DFT results

At the mBEEF level, a sheet of ZrBrCl (P21/m) (2 layers) shows an ionization potential of 4.79 eV.